| Formula | Space group | System | Theory | Peak of the defect's emission [eV] | Defect's classical barrier to capture [eV] |
|---|---|---|---|---|---|
| monoclinic ordered Hf0.5Zr0.5NI0.5Br0.5 | No. 6 | C_{N} defect | r²SCAN+rVV10, against HSE06's band edges | 1.92 | 2.82 |